Simulation summary

Q: What does r2SCAN give for the bcc Mo Σ3(110) twist GB with B solute (interstitial, 2.37 solute atoms per nm²)?
A: The closest B-Mo approach is 2.07 Å, the Bader charge on the boron solute is -1.12 e and the change in grain boundary normal expansion with respect to the clean boundary is 0.15 Å.

Q: What does HISS give for a Si dangling bond (backed by two Si and one O) near the interface of SiO2 on Si(001) under 1.5% biaxial tension (0.8 Å into the Si from interface 2, Fermi level at the VBM of Si, against H2 molecules) (remark: one site in one model; not checked against measurements)?
A: The E_f from the H-passivated site, q = +1 is 0.60 eV, the E_f from the H-passivated site, q = 0 is 1.17 eV and the E_f from the H-passivated site, q = -1 is 2.81 eV.

Task: estimate the rev-vdW-DF2 result for a bilayer of α-In2Se3-type In2S3 (fourfold side up) on α-In2Se3-type In2S3 (fourfold side down) midway between AbBcA BaCcB and AbBcA CbAaC stacking (sites lettered from the bottom, anions in capitals, doped by two symmetric gates, carriers at 300 K, atoms held fixed) (remark: not checked against measurements).
Answer: electronic free energy relative to AbBcA BaCcB stacking with 3×10¹³ holes per cm² 22.17 meV per unit cell, electronic free energy relative to AbBcA BaCcB stacking with 1×10¹³ holes per cm² 22.37 meV per unit cell, electronic free energy relative to AbBcA BaCcB stacking with 0.3×10¹³ holes per cm² 22.36 meV per unit cell, electronic free energy relative to AbBcA BaCcB stacking with no carriers 22.35 meV per unit cell, electronic free energy relative to AbBcA BaCcB stacking with 0.3×10¹³ electrons per cm² 22.36 meV per unit cell and electronic free energy relative to AbBcA BaCcB stacking with 1×10¹³ electrons per cm² 22.36 meV per unit cell

Task: estimate the r2SCAN+rVV10 result for monoclinic (P21/c) ZrO2 with Mo on 6.25% of the cation sites and compensating vacancies on 3.12% of the cation sites (stress-free, one quasi-random Zr29Mo2O64 cell).
Answer: mean BEC of Mo 6.28 e, mean BEC of Zr 5.35 e and mean BEC of O -2.62 e

Task: estimate the ωB97M-V on a saddle from the learned potential OrbMol-v2 result for the gas-phase ligand exchange MoOF4 + BH3 → MoH(O)F3 + BH2F (remark: not checked against measurements; DFT didn't confirm this saddle).
Answer: electronic energy of the transition state for step 2 of 2 on the singlet pathway relative to the separated reactants -57.3 kJ mol⁻¹

Task: estimate the PBEsol on rescaled r2SCAN geometries result for F in an interstitial position in TaSi₂ (P6₂22) (under 1 bar each of HF and H2, if no compound forms) (remark: not checked against measurements).
Answer: log₁₀ c_eq (dissolved F atoms per host atom, T = 100 °C) -56.1, log₁₀ c_eq (dissolved F atoms per host atom, T = 400 °C) -33.1 and log₁₀ c_eq (dissolved F atoms per host atom, T = 800 °C) -22.3

Q: What does r2SCAN give for interstitial Ag in monoclinic HfO2 (P21/c) (net spin 1 μB at charge 0 and 0 μB at charge -1) (remark: one charge is never the lowest (negative U); the host also self-traps holes; such barriers missed their lab check, and real ones can be far lower)?
A: The classical hole capture barrier at charge -1 from the configuration coordinate diagram is 2.04 eV and the Marcus barrier for hole capture in charge state -1 is 1.50 eV.

Q: What does optB88-vdW//rev-vdW-DF2 give for the conversion of adsorbed Al(C₂H₅)₂ and adsorbed CuCl into adsorbed Al(C₂H₅)₂Cl and adsorbed Cu on Al-terminated θ-CuAl₂(001) (remark: the same calculation in rev-vdW-DF2 missed its lab check)?
A: The energy barrier measured from the isolated adsorbed reactants is 0.40 eV.

Task: estimate the ωB97M-V//ωB97X-D3(BJ) result for the gas-phase dissociation HfCl3(NHtBu)⁺ → HfCl2(NHtBu)⁺ (rearranged) + Cl (remark: not checked against measurements).
Answer: ΔE_diss(0 K) 2.94 eV

Task: estimate the PBEsol result for (Be, Ge)-codoped w-AlN with Be on 8.33% and Ge on 8.33% of cation sites (stress-free, one quasi-random Al40Be4Ge4N48 cell) (remark: the same calculation in r2SCAN+rVV10 missed its lab check).
Answer: electromechanical coupling coefficient k_t² 6.5 %

Task: estimate the HSE06 on r2SCAN geometries result for a Ga atom (neighbours O at 1.81, 1.86 and 1.87 Å; nearest metal Ga at 3.12 Å; 1.83 Å from the defect) with the most spin in its sphere at an O vacancy (charge +1; the missing O was bonded to 2 In and 1 Ga; nearest metals Ga at 1.8 Å, In at 2.2 Å, In at 2.6 Å, In at 3.2 Å and In at 3.4 Å) in In-Ga-O in the amorphous phase (In:Ga at. ratio 2:1) (remark: not checked against measurements; a learned potential made the glass; it may ionize in a larger cell; this method's Ga and In couplings were 30 to 70% too small in two measured radicals; the isotropic part lacks core polarization; this form is never the stable one in HSE06).
Answer: A_iso(⁶⁹Ga) 1356 MHz, ⁶⁹Ga principal HFCC (smallest in magnitude) 1297 MHz, intermediate-magnitude principal value of the ⁶⁹Ga hyperfine tensor 1301 MHz and largest-magnitude ⁶⁹Ga A-tensor principal component 1471 MHz

Q: What does HSE06 ΔSCF on r2SCAN geometries give for an O atom (of a hydroxyl; neighbours Ga at 1.98 Å (which has 4 O), Zn at 2.26 Å (5 O), In at 2.28 Å (6 O); H at 1.016 Å; 1.02 Å from the defect) at interstitial H (charge +1; as a hydroxyl; nearest metals Ga at 2.3 Å, Zn at 2.5 Å, In at 2.7 Å, Ga at 2.7 Å and Zn at 2.8 Å) in a-InGaZnO (In:Ga:Zn = 2:1:1) (remark: a learned potential made the glass; without the cell's charged background, about 0.2 eV higher per unit of positive charge)?
A: The O 1s binding energy relative to the average for oxygen in the defect-free film is 1.44 eV.

Q: What does DD-r2SCAN give for In-site Cu in bixbyite In₂O₃ (Ia3̄) (on the In site with 6 O neighbours at a mean 2.19 Å, net spin 2 μB at charge 0 and 1 μB at charge -1, in a metastable form at charge 0) (remark: such values missed their lab check)?
A: The reorganisation energy λ for q = 0, starting at the q = -1 equilibrium geometry is 0.94 eV, the mean number of phonons emitted (Huang–Rhys factor) on relaxing in charge state 0 from the charge -1 geometry is 23, the effective phonon energy ħΩ in charge state 0, along the 0/-1 configuration coordinate is 36 meV, the reorganisation energy λ for q = -1, starting at the q = 0 equilibrium geometry is 1.06 eV, the mean number of phonons emitted (Huang–Rhys factor) on relaxing in charge state -1 from the charge 0 geometry is 30 and the effective phonon energy ħΩ in charge state -1, along the 0/-1 configuration coordinate is 32 meV.

Task: estimate the PBEsol ΔSCF on r2SCAN+rVV10 geometries result for a surface O atom (bonded to H and Ti; accepting an H bond from O, donating an H bond to O; 0.1 Å below the surface's top heavy atom; O-Ti 1.77 Å; one of 3 alike) of hydroxylated anatase TiO₂(001) at a terminal OH coverage of 4.7 nm⁻² (remark: the real surface's full reconstruction is left out).
Answer: O 1s core-electron binding energy (CEBE) relative to vacuum after calibration to a single measured line 536.18 eV and binding energy offset of the oxygen 1s photoemission peak from the substrate's own peak 0.49 eV

Task: estimate the transition-state theory on r2SCAN+rVV10 (no better than guessing on published processes) result for the initial uptake of tetrakis(ethylmethylamido)hafnium after the inhibitor (dimethylamino)trimethylsilane (100 Pa; a layer with a one-molecule gap in each cell wherever it stays) on bare tungsten(110) versus amorphous SiO₂, OH coverage 4.1 nm⁻² (precursor at 10 Pa) (remark: this method missed its lab check on sticking probabilities; first steps on ideal surfaces, not a film's selectivity; one patch of a glass that a learned potential made; the slab has a lower form; this approach missed its lab check on selectivity; uptake on SiO2 is rough).
Answer: log10 of the relative uptake rate on W(110) versus SiO₂ at 150 °C 7.2 and log10 of the relative uptake rate on W(110) versus SiO₂ at 250 °C 8.1

Q: What does binary-encounter-Bethe (BEB) theory on Hartree-Fock orbitals with an ωB97M-V threshold give for gaseous PH(tBu) (name: (tert-butyl)hydridophosphorus) (remark: not checked against measurements)?
A: The total electron ionization (EI) cross-section maximum is 14.6 Å² and the E(σ_max) for electron-impact ionization is 70 eV.

Q: What does rev-vdW-DF2 give for Al(CH₃)₂(ads) + TiI₄(ads) → Al(CH₃)₂I(ads) + TiI₃(ads) on Al-terminated γ-TiAl(110) (remark: this method missed its lab check; an adsorbed state has a lower form, perhaps behind a barrier; a lower minimum lies just before the saddle; no saddle, and the path may rise further; a reactant or product has no intact minimum; the top lies below the separated reactants or products)?
A: The peak energy of the proposed reaction pathway with respect to the separately adsorbed reactants is -1.70 eV.

Q: What does r2SCAN+rVV10 give for a fully strained (unrelaxed in-plane) epitaxial V layer on Au(110) (2 monolayers)?
A: The work function is 3.65 eV, the minimum interatomic distance between the first monolayer and substrate Au is 2.79 Å, the atoms-in-molecules (AIM) charge per atom of the first layer is 0.60 e, the abs(m_s) per atom in the topmost layer, Hirshfeld partitioning is 2.79 μB and the d-band centre of the outermost atomic layer, referenced to the Fermi energy is 1.04 eV.

Task: estimate the r2SCAN result for Ge (Fd-3m) with B on 0.781% of the Ge sites (3.4×10²⁰ cm⁻³) (periodic array of neutral dopants, at the undoped r2SCAN lattice, no spin-orbit coupling, conduction band edge taken at L) (remark: not checked against measurements).
Answer: number of free holes per dopant atom 1

Q: What does optB88-vdW//rev-vdW-DF2 give for surface decomposition of PH₃* to PH₂* + H* on the Al termination of RuAl(100) (remark: not checked against measurements)?
A: The energy of reaction with all species adsorbed separately is -0.67 eV.

Task: estimate the HSE06 result for free-standing monolayer 1T-SnS2.
Answer: calculated band gap, E_g 2.52 eV

Q: What does LDA give for rutile-phase TiO₂ containing 2 Lu in place of Ti and 1 vacant O site per 16 formula units (lowest arrangement found, stress-free, space group P1, the ideal rutile cell's axes a ≤ b, single domain at 0 K and fixed strain) (remark: the same calculation in r2SCAN+rVV10 missed its lab check; the rutile cell can't hold a distortion that may lower it; the cell is polar, so this may be a frozen ferroelectric's response; undoped rutile TiO2 comes out much too soft)?
A: The differential permittivity along c averaged over fields from −1 to +1 MV/cm is 213, the field-induced polarization at 1 MV/cm along c (stiffer field polarity) is 13.99 μC/cm2, the stored energy density U for a 1 MV/cm field in the less polarizable sense of the c axis is 6.26 J/cm³, the change in c-axis polarization on applying 1 MV/cm along c with the softer polarity is 23.58 μC/cm2 and the ESD at 1 MV/cm (along c, softer polarity) is 10.27 J/cm³.

Q: What does r2SCAN+rVV10 give for a free-standing (011) film of 8 cation layers cut from polar orthorhombic (Pca21) Hf0.5Zr0.5O2 (polar axis c, Hf and Zr in alternate planes, with 1 HF taken up on each face per 37 Å² cell) (remark: not checked against measurements; it may have no barrier to the lower form; only metastable)?
A: The ⟨d(M–OH)⟩ for μ_2-OH on the P− face is 2.19 Å and the mean net charge from Bader analysis of OH with 2 cation neighbours on the polarisation's negative face is -0.69 e.

Task: estimate the r2SCAN result for W in an interstitial position in tetragonal BaTiO₃ (remark: the perfect host is probably unstable at 0 K; the spin is unsure; a lower state may be missing; the guest may have taken a host atom's site).
Answer: number of unpaired electrons per defect of charge +6 0.0, number of unpaired electrons per defect of charge +4 2 and number of unpaired electrons per defect of charge +3 1

Q: What does r2SCAN give for Si substituting for Al at the coincidence interface of RuAl(110) with Ti-terminated TiN(111) (one solute atom per 1.64 nm², matched at 13:21 surface cells, rotated by 11.3°, TiN strained by 1.7% and -1.2%) (remark: not checked against measurements; an idealized interface, with no sites tried inside the TiN; the conductor would break within itself first)?
A: The energy to move a solute from a substitutional site in bulk RuAl to the RuAl fracture surface (negative if bound) is -0.10 eV.

Q: What does PBEsol give for Pca2₁ ZrO₂ with Al on 3.12% and Ta on 3.12% of the cation sites (stress-free, one quasi-random Zr30AlTaO64 cell, uniform polarization reversal with oxygen crossing the cation planes, through Pbcm) (remark: not checked against measurements)?
A: The polarization switching barrier is 131.9 meV per formula unit, the total energy change on polarization reversal with the dopant configuration frozen is -1.7 meV per formula unit and the half of the polarisation reversal 2P_s along the c-axis is 69.6 μC/cm2.

Q: What does detailed balance with unit sticking on rev-vdW-DF2 give for adsorbed AlH₂F on Al/Rh-terminated RhAl(110) (remark: this method missed its lab check on binding energies)?
A: The lg(k_des/s⁻¹) at T = 200 °C is -16.2, the lg(k_des/s⁻¹) at T = 300 °C is -10.7 and the lg(k_des/s⁻¹) at T = 400 °C is -6.8.

Task: estimate the scalar-relativistic ωB97M-V result for an isolated pair of neutral Sb atoms (lowest electronic state found, classical scattering by the repulsive part of the potential, by centre-of-mass energy) (remark: not checked against measurements).
Answer: momentum-transfer cross section at 100 eV 5.66 Å², momentum-transfer cross section at 300 eV 3.69 Å², momentum-transfer cross section at 1000 eV 2.11 Å² and momentum-transfer cross section at 3000 eV 1.13 Å²

Q: What does RPBE//r2SCAN+rVV10 give for the reaction F(g) → F(surface) on clean Cu(110) surface after uptake of 5.6 F atoms/nm² (0.72 nm² cell) (remark: r2SCAN+rVV10 missed its lab check)?
A: The ΔE_r averaged over coverage from 0 to this value is -3.81 eV.

Q: What does r2SCAN+rVV10 give for the band of the Si-H stretch of SiH bonded to three Si (one mode per cell) at the reacting site before the step H* + H* → H2(g) (at neighbouring atoms of two dimers in one row (Si-H and Ge-H)) on (001)-oriented silicon (2×1 surface, bare apart from the active site) (2.4 nm² cell) (remark: not checked against measurements; this method's intensities are noisy on Si and Ge, and weak ones by twofold or more)?
A: The absolute IR intensity A per cell (E-field perpendicular to the surface) is 13 km/mol.

Task: estimate the HSE06 on r2SCAN geometries result for an O atom (bonded to 3 In at 2.03 to 2.13 Å) in a-InGaZnO (In:Ga:Zn = 4:1:1) (defect-free, quenched sample 1) (remark: such values missed their lab check; a learned potential made the glass).
Answer: C_Q(¹⁷O) 4.72 MHz

Q: What does PBE0-D3(BJ)//ωB97X-D3(BJ) give for the gas-phase dissociative ionization e⁻ + Ir(acac)(C4H6) → Ir(acac)⁺ + 1,3-C4H6 + 2 e⁻ (acac: acetylacetonato, ligand: butadiene) (remark: not checked against measurements; includes a large, rough spin-orbit shift)?
A: The 0 K thermochemical threshold energy is 11.02 eV.